Simulation summary

## NaScS2 [No. 166], neutral S vacancy
r2SCAN with the RPA's correction results
V_S formation energy (RPA-corrected): 4.98 eV

## Sc2SiS [No. 141], neutral S vacancy
r2SCAN with the RPA's correction results
V_S formation energy (RPA-corrected): 4.67 eV